- diamond (carbon), Na_{C}, charge -1, spin 1, about C2v symmetry, nucleus: C with 4 C at 1.54 to 1.56 Å, 2.56 Å from the atom with the most spin, mean of 2 alike: PBEsol on HSE06 geometries (remark: not a gapped ground state in this method) ¹³C Fermi contact term a 2.64 MHz, dipolar ¹³C hyperfine coupling constant T (A∥ = a_iso + 2T) -0.57 MHz, net unpaired spin inside the atomic Voronoi polyhedron 0.011 electrons